1. UCoSb2 (P4/nmm), (001) surface: r²SCAN adsorption energy of H by the try's functional -0.08 eV
2. V₃Zn₂Ga₂Al₅(001) slab (#123): r²SCAN adsorption energy of H by the try's functional -0.34 eV